Calculated properties

1. bare CoSi2(111), ending in a Si-Co-Si trilayer, reaction C5H14NSi* → CH3* + C4H11NSi* at a full inhibitor layer of (dimethylamino)trimethylsilane (bound by SiMe3(NMe2) → SiC5H14N* + H*; 2.7 per nm²), 1.10 nm² cell: optB88-vdW//r2SCAN+rVV10 (remark: r2SCAN+rVV10 missed its lab check on layers' densities and losses) activation barrier 2.62 eV
2. chlorine-functionalized SiO2(101) in the α-cristobalite phase with 4.9 Cl per nm², reaction MoCl5 → MoCl4* + Cl* (opening one of the surface's Si-O bonds), supercell area of 1.63 nm²: HSE06-D3(BJ)//r2SCAN+rVV10 (remark: r2SCAN+rVV10 missed its lab check on barriers; a lower path may exist) activation barrier from the adsorbed state 3.29 eV, ΔE‡ relative to the separated reactants 2.75 eV
3. amorphous WO3 with 4.1 OH per nm² (a model of tungsten's native oxide), carrying the product of O-H* + RuCpEt(CO)2 → O-Ru(C5H5)(CO)2* + C2H6, reaction Ru(C5H5)(CO)2* + H2 → RuH(CO)2* + CpH, supercell area of 1.46 nm²: r2SCAN+rVV10 (remark: one patch of a glass that a learned potential made; the precursor's own reaction is doubtful) length of the new Ru-H bond in the product 1.54 angstrom
4. bare W(110), reaction Hf(NMe2)4 → Hf(NMe2)3* + NMe2* (Hf(NMe2)4 = tetrakis(dimethylamido)hafnium) at a full inhibitor layer of (dimethylamino)dimethyl(3,3,3-trifluoropropyl)silane (bound by SiMe2(C2H4CF3)(NMe2) → SiC6H13NF3* + CH3*; 1.3 per nm²), 1.48 nm² cell, gas at 10 Pa: transition-state theory on r2SCAN+rVV10 (remark: not checked against measurements; an unconfirmed saddle; the inhibitors move aside, over an unknown barrier; with estimated vibrations) log10 of the prefactor of the reaction from the adsorbed state in s⁻¹ at 250 °C 8.2, log10[k(250 °C)/s⁻¹] for the adsorbed precursor state reacting 2.1
5. bare TiN(100), reaction [C4H9S]* + Ru(cymene)(chd) → [C4H9S]Ru(cymene)* + chd (Ru(cymene)(chd) = (1,3-cyclohexadiene)(p-cymene)ruthenium) at a full inhibitor layer of butanethiol (bound by BuSH → C4H9S* + ½ H2; 5.6 per nm²), 1.78 nm² cell: rev-vdW-DF2//r2SCAN+rVV10 (remark: not checked against measurements; from a constrained structure, not a true saddle; its electronic state is in doubt; the reference layer relaxed to a lower form) ΔE‡ relative to the separated reactants 6.47 eV, activation barrier from the adsorbed state 6.96 eV
6. amorphous Si3N4 with 4.3 NH2 and 4.3 NH per nm², reaction N-H* + Si(NCO)4 → N-Si(NCO)3* + HNCO, 1.16 nm² cell, gas at 10 Pa: transition-state theory on rev-vdW-DF2//r2SCAN+rVV10 (remark: this method missed its lab check on sticking probabilities; its edge-sharing tetrahedra may be unusually reactive; one patch of a glass that a learned potential made; the slab has a lower form) log10 of net reaction events per site per second at 150 °C, disregarding competing reactions -0.4, log10 of net reaction events per site per second at 250 °C, disregarding competing reactions -1.1, log10 of net reaction events per site per second at 350 °C, disregarding competing reactions -1.6, log10 of net reaction events per site per second at 450 °C, disregarding competing reactions -2.0
7. amorphous Ta2O5 with 4.7 OH per nm² plus the O-MoO2Br* groups left by O-H* + MoO2Br2 → O-MoO2Br* + HBr, H2 adsorbed, supercell area of 1.27 nm²: r2SCAN+rVV10 (remark: one patch of a glass that a learned potential made; the precursor's own reaction is doubtful; the reference surface relaxed to a lower form; the slab has a lower form) difference in cell dipole moment, after minus before adsorption (positive if its positive end points outward) 0.00 e Å, ZPE correction to the adsorption energy 0.04 eV, entropy change upon adsorption within the harmonic approximation, T = 250 °C, p = 1 bar -66 J/(mol K)
8. hydroxyl-covered hexagonal La2O3(0001) (OH coverage 10.0 nm⁻²), reaction Ru(tmm)(CO)3 → Ru(tmm)(CO)2* + CO (Ru(tmm)(CO)3 = tricarbonyl(trimethylenemethane)ruthenium) at a full inhibitor layer of aniline (bound by aniline + OH* → C6H6N* + H2O; 3.3 per nm²), less one molecule per cell,, cell footprint 1.20 nm², gas pressure set to 10 Pa: transition-state theory on HSE06-D3(BJ)//r2SCAN+rVV10 (remark: not checked against measurements; the slab has a lower form; the surface has many forms, and lower ones may exist; with estimated vibrations) log10 of net reaction events per site per second at 150 °C, disregarding competing reactions -15.1, log10 of net reaction events per site per second at 250 °C, disregarding competing reactions -12.5, log10 of net reaction events per site per second at 350 °C, disregarding competing reactions -10.7
9. uncovered cubic TaN(100) in a distorted form, HfCl4 adsorbed on a full inhibitor layer of 3-hexyne (bound by hexyne → C6H9* + ½ H2; 3.2 per nm²), cell footprint 1.54 nm², gas pressure set to 10 Pa: transition-state theory on rev-vdW-DF2//r2SCAN+rVV10 (remark: not checked against measurements; its electronic state is in doubt; the ideal slab's distortion is peculiar to this cell; with estimated vibrations) log10 of the equilibrium fractional coverage of the molecular (non-dissociated) precursor state at 250 °C, ignoring its reactions -9.4
10. disordered RuO2 on Ru(0001) with an OH density of 3.8 nm⁻² (ruthenium native-oxide model), reaction C2H3O2* → C2H3O* + O* at a full inhibitor layer of acetic acid (bound by AcOH + OH* → C2H3O2* + H2O; 3.8 per nm²), supercell area of 1.57 nm²: transition-state theory on r2SCAN+rVV10 (remark: this method missed its lab check on layers' densities and losses; a lower path may exist; one patch of a glass that a learned potential made; with estimated vibrations) log10 of the forward pre-exponential factor (in s⁻¹) at 250 °C 13.6, log10(k_f/s⁻¹) at 250 °C -6.4
11. amorphous HfO2 with 6.7×10¹⁴ OH/cm², reaction O-H* + Hf(OiPr)4 → O-Hf(OiPr)3* + iPrOH (Hf(OiPr)4 = tetraisopropoxohafnium) at a full inhibitor layer of aniline (bound by aniline + OH* → C6H6N* + H2O; 4.2 per nm²), less one molecule per cell,, supercell area of 1.19 nm²: r2SCAN+rVV10 (remark: not checked against measurements; crowded by its periodic images; from a constrained structure, not a true saddle; one patch of a glass that a learned potential made; the true top may be higher) activation barrier from the adsorbed state 1.05 eV
12. pristine Mo(110), reaction MoO2Cl2 → MoOCl2* + O* at a full inhibitor layer of hexanethiol (bound by HexSH → C6H13S* + ½ H2; 5.9 per nm²), less one molecule per cell,, cell footprint 1.54 nm², gas pressure set to 10 Pa: transition-state theory on rev-vdW-DF2//r2SCAN+rVV10 (remark: not checked against measurements; from a constrained structure, not a true saddle; the inhibitors move aside, over an unknown barrier; the reference layer relaxed to a lower form; the top may be a constrained point on the way into the layer; with estimated vibrations) log k_b (base 10, backward reaction, s⁻¹) at 400 °C -13.3, log10 of the reactive sticking coefficient at 400 °C -5.0
13. amorphous Al2O3 with 7.2×10¹⁴ OH/cm², H2 adsorbed on a full inhibitor layer of butanoic acid (bound by nPrCOOH + OH* → C4H7O2* + H2O; 4.5 per nm²), supercell area of 1.11 nm²: optB88-vdW//r2SCAN+rVV10 (remark: r2SCAN+rVV10 missed its lab check on layers' densities and losses; one patch of a glass that a learned potential made; the reference surface relaxed to a lower form; the slab has a lower form) E_ads of the molecule (negative = bound) -0.11 eV
14. hydroxylated monoclinic ZrO2(-111), with 4.5 bridging OH per nm², carrying the product of Ru(dmbd)(CO)3 → Ru(dmbd)(CO)2* + CO, H2 adsorbed, supercell area of 1.33 nm²: rev-vdW-DF2//r2SCAN+rVV10 (remark: not checked against measurements) E_ads of the molecule (negative = bound) -0.16 eV
15. Cu2O(100) with 5.6 bridging OH per nm² (a model of copper's native oxide), carrying the product of O-H* + MoO2(acac)2 → O-MoO2(acac)* + Hacac, H2 adsorbed, supercell area of 1.43 nm²: transition-state theory on optB88-vdW//r2SCAN+rVV10 (remark: not checked against measurements; the precursor's own reaction is doubtful) Arrhenius activation energy of molecular desorption at 250 °C 0.03 eV, log10(k_des/s⁻¹) for molecular desorption at 150 °C 12.9, log10(k_des/s⁻¹) for molecular desorption at 250 °C 12.9, log10(k_des/s⁻¹) for molecular desorption at 350 °C 13.0, log10(k_des/s⁻¹) for molecular desorption at 450 °C 13.0
16. bare Ru(0001), reaction Hf(NMe2)4 → C8H23HfN4* + H* (by C-H scission; Hf(NMe2)4 = tetrakis(dimethylamido)hafnium) at a full inhibitor layer of 1-hexene (bound by BuCHCH2 → C6H11* + ½ H2; 4.4 per nm²), less one molecule per cell,, 1.57 nm² cell: r2SCAN+rVV10 (remark: not checked against measurements) ΔE‡ relative to the separated reactants 0.12 eV, activation barrier from the adsorbed state 1.18 eV, E_TS(inhibited) − E_TS(uninhibited), each at its best site 3.69 eV, energy change of reaction from isolated reactants to adsorbed products -0.53 eV
17. hydroxylated rutile SnO2 (110) slab with 4.7 terminal OH/nm² and 4.7 bridging OH/nm², HfCl4 adsorbed, cell footprint 1.29 nm², gas pressure set to 10 Pa: transition-state theory on rev-vdW-DF2//r2SCAN+rVV10 (remark: not checked against measurements; sensitive to the slab's thickness) log10 of the equilibrium fractional coverage of the molecular (non-dissociated) precursor state at 250 °C, ignoring its reactions -0.2
18. bare C54-TiSi2(001) slab, H2O adsorbed on a full inhibitor layer of acetylacetone (enol) (bound by Hacac → C5H7O2* + H*; 2.6 per nm²), cell footprint 1.57 nm², gas pressure set to 10 Pa: transition-state theory on rev-vdW-DF2//r2SCAN+rVV10 (remark: r2SCAN+rVV10 missed its lab check on layers' densities and losses; includes a rearrangement of the surface; the slab has a lower form) log10 of the equilibrium fractional coverage of the molecular (non-dissociated) precursor state at 250 °C, ignoring its reactions -8.4
19. amorphous MoO3 slab with 4.1 OH per nm², standing in for the native oxide on Mo, on which O-H* + MoO2Br2 → O-MoO2Br* + HBr has taken place, reaction MoO2Br* + H2 → MoHOBr(OH)*, supercell area of 1.46 nm²: HSE06-D3(BJ)//r2SCAN+rVV10 (remark: not checked against measurements; from a constrained structure, not a true saddle; one patch of a glass that a learned potential made; the precursor's own reaction is doubtful; the reference surface relaxed to a lower form) ΔE‡ relative to the separated reactants 1.78 eV
20. bare Cu(111), HfCl4 adsorbed on a full inhibitor layer of diethyl disulfide (bound by Et2S2 → 2 C2H5S*; 2.7 per nm²), less one molecule per cell,, 1.48 nm² cell: transition-state theory on optB88-vdW//r2SCAN+rVV10 (remark: not checked against measurements; the inhibitors move aside, over an unknown barrier; the reference layer relaxed to a lower form; with estimated vibrations) Arrhenius activation energy of molecular desorption at 250 °C 1.70 eV, log10(k_des/s⁻¹) for molecular desorption at 150 °C -3.5, log10(k_des/s⁻¹) for molecular desorption at 250 °C 0.4, log10(k_des/s⁻¹) for molecular desorption at 350 °C 3.1